DFT results

| Crystal | Symmetry | Method | Remark | Alloy formation energy referenced to the Fm-3m phases of silver and aluminum [meV atom⁻¹] |
|---|---|---|---|---|
| Al3Ag | Pm-3m, #221 | optB88-vdW | doubtful | 57.40 |